XeF2 adsorbed on the Ru(0001)(2×2)-O surface with O in hcp hollows at 1/4 ML, coverage 0.99 per nm², reacted: split into Xe (on Ru) and 2 × F (on Ru), 2 Xe-F bonds opened by r²SCAN+rVV10 -> shortest bond from adsorbate Xe to surface Ru 2.96 Å, shortest bond from adsorbate F to surface Ru 1.93 Å